In4TaNb3O16 (No. 5) by DFT (PBEsol) → alloy formation enthalpy from the C2 parent compounds InTaO4 and InNbO4 -0.299 meV/atom